Computed values

formula & space group & method & formation energy per atom [eV/atom] \\
\hline
NiSe$_4$ & P2$_1$ & r²SCAN+rVV10 & -0.2 \\